| compound | symmetry | case | theory | remark | result |
|---|---|---|---|---|---|
| GaSb(110) (clean surface) | - | etch step NF3(g) → F (on 1 Ga) + NF2 (on 1 Sb) (NF3 breaking its N-F bond), lateral cell size: 1.58 nm² | r2SCAN+rVV10 | not checked against measurements | reaction barrier measured from the adsorbed initial state 0.07 eV; TS energy relative to isolated reactants -0.12 eV; reverse activation energy 2.01 eV; overall energy barrier (largest rise from any state to a later one) 0.07 eV |
| Si dangling bond (backed by three Si) with added NH2 near the interface of nitrided SiO2 on Si(001) | - | at a depth of 1.4 Å in the Si from interface 1 | r2SCAN meta-GGA | one site in one model; the site was built around H, so may be tight; a lower structure may be missing; its depth differs with its charge; not checked against measurements | E_bind (>0 = bound) relative to free NH2•, charge 0 before and after 3.73 eV; Eb (positive = bound) vs. free NH2 radical, EF = E_VBM of Si 3.73 eV; Eb relative to an isolated NH2 radical (positive if bound), EF at midgap of Si 3.73 eV; NH2 binding energy vs. the free radical, positive when bound, EF at the Si CBM 3.54 eV |
| ferroelectric orthorhombic hafnium oxide | - | complex formed by a Zr dopant on a Hf site and a C dopant on an O site, charge -2, at a 4-fold site of O, C1 symmetry, local vibrational mode: the only one | r2SCAN meta-GGA | its lab check passed, but had no case like this | wave number within the harmonic approximation 860 cm⁻¹; harmonic wavenumber ν̃ with the defect's carbon-12 atom replaced by carbon-13 833 cm⁻¹ |
| 4H-silicon carbide | P63mc | Ru dopant on a Si site, 4H polytype, charge +1, spin 1/2, on the hexagonal site of Si, about C1 symmetry, nucleus: Si with 4 C at 1.88 to 1.90 Å, 3.12 Å from the atom with the most spin | r2SCAN on HSE06 geometries | sensitive to the k-mesh | Voronoi atomic spin population ρ 0.015 electrons |
| ZrB2 (zirconium diboride) | P6/mmm | Mg dopant on a Zr site, element-rich limits at μi = μi(pure element) or where a vacancy formation energy reaches zero, other compounds neglected | optB86b-vdW on r2SCAN geometries | not checked against measurements; may not be converged with the cell's size | solution energy of Mg under Zr-rich conditions, relative to bulk Mg 2.79 eV; solution energy of Mg under B-rich conditions, relative to bulk Mg -0.37 eV |
| pristine Al(111) | - | O atom (in O3Ru; bonded to Ru) of reacted RuO4 (split into O3Ru (on Al) and O (on Al)), adsorbate coverage of 0.91 per nm² | r2SCAN ΔSCF on r2SCAN+rVV10 geometries | its lab check passed, but had no case like this; other products may be lower | O 1s BE (vs. EF, one-point calibration to experiment) 529.42 eV |
| bulk layered hexagonal (P63/mmc) ZnO | - | - | r2SCAN+rVV10 | not checked against measurements | volume per cation 22.49 Å³; energy above the bulk wurtzite phase (P63mc) 106.9 meV per cation |
| rutile titanium dioxide | - | Ir dopant on a Ti site, charge +1, spin 1, about D2h symmetry, nucleus: O with 1 Ir at 1.97 Å and 2 Ti at 1.97 to 1.99 Å, 1.97 Å from the atom with the most spin, mean of 4 alike | r2SCAN on HSE06 geometries | in a test radical the isotropic part was over 25% off the all-electron value | ¹⁷O Fermi contact term -6.14 MHz; axial component of the ¹⁷O hyperfine tensor, (A∥ − A_iso)/2 -7.86 MHz |
| amorphous InGaZnO4 with a low mass density of 4.75 g cm⁻³ | - | Zn atom (with a share of the trapped electrons; neighbours O at 1.97, 2.06 and 2.10 Å; nearest metal Ga at 2.45 Å; 2.72 Å from the defect) at interstitial H (charge -1; as a hydroxyl; nearest metals Zn at 2.6 Å, Zn at 2.7 Å, In at 3.0 Å, Ga at 3.5 Å and In at 3.8 Å) | r2SCAN meta-GGA | a learned potential made the glass; the structure isn't a minimum in HSE06; metals trap two of the electrons, and in HSE06 such forms are almost never as stable as charge +1; includes a lasting rearrangement of the glass | excess s-electron population in the atomic sphere over that of the same atom in the absence of the defect 0.07 |
| reaction TaH2(NH2)Cp2* → TaH(NH2)Cp2* + H* on N-terminated ε-TaN(10-11) | - | - | harmonic transition-state theory on r2SCAN+rVV10//rev-vdW-DF2 | the same calculation in rev-vdW-DF2 missed its lab check on barriers; an H atom lies under the surface at this top, so a lower path may exist | log10(k1/s⁻¹), forward step, T = 200 °C 4.5; log10(k1/s⁻¹), forward step, T = 300 °C 6.0; log10(k1/s⁻¹), forward step, T = 400 °C 7.0 |
| the second transition state in the aqueous cleavage of the Si-Si bond of SiF3-SiH2SiH3 (a cluster model of silicon) by HF | - | 3 further explicit waters, etchant at 1 mol/L, associative path; at this point: Si-Si breaks and H transfer | ωB97M-V/SMD//B3LYP-D4 | - | Wiberg bond index of the Si–Si bond to the leaving group 0.13; central Si atomic charge (IAO) 2.15 e; IAO charge on the leaving Si -0.29 e |
| amorphous SiCN:H dielectric whose H atomic fraction is 21% (represented by Si46N32C26H28) | - | reaction Si-C + H2 → Si-H + H-C of one molecule with one Si-C bond, one site selected for low TS energy, d(Si–C) = 2.03 Å, attacked Si with 2 N and 2 C neighbors, leaving C with 4 Si, ∠Si–C–Si = 112°, 121°, 131° from the attacked bond | r2SCAN+rVV10 | the glass is a bond-switching model; other bonds change too; this glass's gap and easiest reactions may be those of defects | change in zero-point energy from the isolated gas molecule and empty glass to the transition state 0.11 eV |
| pristine (110) face of RuO2 | - | ordered monolayer of the amine C18H39N (R-NH2 → RNH2*, R = octadecyl), 3.4 × 10¹⁴ molecules/cm², 2 per cell | r2SCAN+rVV10 on rev-vdW-DF2 geometries | this kind of calculation missed its lab check; r2SCAN+rVV10's magnetism here may be an artefact; such changes were mostly too negative; without spin, though the layer may be magnetic | work function shift relative to the uncoated surface -1.87 eV |
| MgO | Fm-3m | Li on Mg's site next to Ti on Mg's site, charge +1, atom: Li with 6 O at 2.06 to 2.25 Å, part of the defect | r2SCAN meta-GGA | - | net Bader charge on Li in the ground state 0.86 e |
| interstitially incorporated Ni in amorphous SnO2 | - | averaged over the lowest-energy site in each cell | DD-PBE0 on r2SCAN geometries | not checked against measurements; a learned potential made the glass; charge or spin leaves the guest in some cells; an electronic state is unsure | (+2/+3) CTL above the VBM 1.59 eV |
| ZrO2 | P42/nmc | tetragonal structure, in tension along [100], other stresses relaxed | r2SCAN meta-GGA | past the first instability in r2SCAN | stiffness of the softest long-wavelength acoustic mode at a tensile strain of 2.5% -3.0 GPa; stiffness of the softest long-wavelength acoustic mode at a tensile strain of 5% -44.5 GPa; stiffness of the softest long-wavelength acoustic mode at a tensile strain of 10% -150.1 GPa; stiffness of the softest long-wavelength acoustic mode at a tensile strain of 17.5% -101.4 GPa; stiffness of the softest long-wavelength acoustic mode at a tensile strain of 27.5% -10.6 GPa |
| Al2Sc | Fd-3m | suspended (100)-oriented film, 0.69 nm in thickness,, 7 atomic layers, Al-terminated on both faces, 300 K, current along the more conductive in-plane <110> axis | RPBE on rescaled r2SCAN geometries | not checked against measurements; the relaxation wasn't fully converged; functionals differ widely on its moments | ballistic conductance per unit width 3.17 G₀/nm; ballistic conductance normalised to cross-sectional area 0.351 ×10¹⁵ S/m²; Sharvin conductance per unit area relative to the bulk value 0.658; fraction of bulk conductivity at the same constant scattering time 0.490; majority-spin fraction of the ballistic conductance 55 % |
| RuOF4* → RuOF3* + F* on Ru(0001) precovered with 13.8 Al/nm² | - | periodic surface cell of 1.02 square nanometres | rev-vdW-DF2 | this method missed its lab check on clean surfaces' barriers; an adsorbed state may be short-lived; it may split as it lands; further bonds break past the saddle | activation energy from the adsorbed reactant 0.21 eV |
| corundum (alumina) | - | Re dopant on an Al site, N↑ − N↓ equivalent to 1 μB at q = +3 and 2 μB at q = +2 | DD-r2SCAN | such values missed their lab check | emission FWHM at 0 K for electron capture in charge state +3 0.75 eV |
| amorphous Ga2O3 | - | O atom (neighbours Ga at 1.82 Å (which has 4 O), Ga at 1.86 Å (4 O), Ga at 2.13 Å (5 O)), quenched structure 6 without defects, reorganized into a lower-energy form, spectrum broadened by 1 eV, energy scale aligned using the measured ZnO peak | LAK with a full core hole on r2SCAN geometries | such values missed their lab check; a learned potential made the glass | oxygen K-edge XAS onset (0.25 Mb cross-section threshold) 531.99 eV; center of gravity of the O K-edge absorption from 528 to 548 eV 538.77 eV; X-ray absorption peak energy Ep (O K edge, 1st of 2 peaks) 535.3 eV; energy of the 2nd of 2 peaks in the O K-edge XANES 538.5 eV |
| the reaction CH2N* → CH2* + N* on Mo/Si-terminated tetragonal MoSi2(110) | - | - | rev-vdW-DF2 | this method missed its lab check | activation energy from the adsorbed reactant 1.38 eV |
| gas-phase dissociative ionization e⁻ + Zr(vinyl)(NMe2)3 → Zr(vinyl)(NMe2)2⁺ + NMe2 + 2 e⁻ | - | - | PBE0-D3(BJ)//ωB97X-D3(BJ) | not checked against measurements | thermodynamic threshold (T = 0 K) 8.95 eV |
| outward migration of chlorine at Rh(111) | - | Cl at 1.8 atoms/nm², initial state the most stable site 2.15–4.3 Å beneath the surface, final state the most stable surface site | rev-vdW-DF2 | not checked against measurements; metastable, as a structure with a displaced host atom lies over 1 eV lower; only for the fall into a nearer minimum, so the whole way out may be far slower; the saddle leads to a state with a displaced host atom | frequency factor at 300 °C 7.7e+12 s⁻¹ |
| h-boron nitride | - | B-on-N antisite, N↑ − N↓ equivalent to 0 μB at q = 0 and 1 μB at q = -1 | HISS + one-dimensional multiphonon theory with HSE06 coupling | other routes probably dominate; depends on where the coupling is taken; such values missed their lab check badly, and real capture can be far faster | direct multiphonon-emission cross section for conduction-band electron capture at 300 K, q = 0 2.4e-24 cm² |
| a Si dangling bond (backed by three Si) near the interface of HfSiO4 on Si(001) | - | 0.6 Å into the Si from interface 1, the upper (001) face of Si against HfSiO4, total charge 0, reaction: Si• + H2S → Si-SH + H | LC-ωPBE + transition-state theory with a kT/h prefactor | one path at one site in one model; a route with other bond changes is lower; the released atom ends up bonded, not free; an end point may not be fully relaxed; more than one step, with one saddle converged; not checked against measurements | base-10 logarithm of the reverse rate constant (s⁻¹) including zero-point energy at 125 °C 8.7; base-10 logarithm of the reverse rate constant (s⁻¹) including zero-point energy at 400 °C 10.7 |
| CdMg3Te4 | P-43m | Au dopant on a Cd site, chemically ordered alloy | DD-RSH-CAM | this charge state isn't settled | minimum Au–Te interatomic distance in charge state +3 2.59 angstrom; gold displacement from the lattice site in the +3 charge state 0.95 angstrom; minimum Au–Te interatomic distance in charge state -1 2.78 angstrom; gold displacement from the lattice site in the -1 charge state 0.02 angstrom |
| amorphous In-Zn oxide (In:Zn = 5:1) | - | In atom (neighbours O at 2.04, 2.11, 2.23 and 2.25 Å; H at 1.89 Å; nearest metal In at 3.08 Å; 1.89 Å from the defect) at interstitial H (charge -1; as H on metal; nearest metals In at 1.9 Å, In at 2.0 Å, In at 2.9 Å, Zn at 3.1 Å and Zn at 3.4 Å) | HSE06 ΔSCF on r2SCAN geometries | not checked against measurements; a learned potential made the glass; usually not the lowest form at this charge; without the cell's charged background, about 0.2 eV higher per unit of positive charge | EB(In 3d) − ⟨EB(In 3d, defect-free film)⟩ 0.15 eV |
| HfZrO4 (HZO) | P-1 | Sc dopant on a Hf site, chemically ordered alloy | HSE06 hybrid DFT | a further charge may be stable; not checked against measurements | highest stable charge state 1 e; lowest charge state that is stable -1 e |
| magnesium-doped wurtzite ZnS (25% of cation sites) | - | 0 GPa, Zn36Mg12S48 quasirandom supercell, single configuration, one polar domain | DFT (PBEsol) | not checked against measurements | d33 4.2 pm/V; d31 -2.3 pm/V; d15 -5.7 pm/V; thin-film piezoelectric coefficient d33,f along c, substrate-clamped 2.49 pm/V |
| low quartz (silica) | - | complex formed by interstitial Li and a N dopant on an O site, minimum-energy configuration at every charge state | HSE06 hybrid DFT | the supercell may bias an open shell's anisotropy; not checked against measurements | strain derivative of the defect formation energy, dE_f/dε, for biaxial tension in the (001) plane, q = +1, EF at the VBM -32 meV/%; minimum ∂E_form/∂ε over orientations, uniaxial tension along [100] with lateral relaxation, charge state +1, Fermi level at Ev -26 meV/%; maximum strain derivative of the defect formation energy over orientations, uniaxial tension along [100], charge state +1, Fermi level at the VBM -8 meV/% |
| decomposition of adsorbed COH to adsorbed OH and adsorbed atomic carbon on Al/Co-terminated CoAl(110) | - | - | r2SCAN+rVV10//rev-vdW-DF2 | not checked against measurements; the slab's lower magnetic state isn't used | energy of reaction with all species adsorbed separately -0.64 eV |
| polar Pca2₁ Hf0.5Zr0.5O2 containing Sr on 3.12% of cation sites together with compensating O-site vacancies on 1.56% of O sites | - | 0% biaxially strained (111) film, disorder represented by a single Zr16Hf15SrO63 SQS, concerted polarization flip along the tetragonal pathway | r2SCAN+rVV10 | - | mean anion displacement between the two polarization states, relative to the cations 0.531 angstrom; path-averaged effective charge of an anion -1.96 e |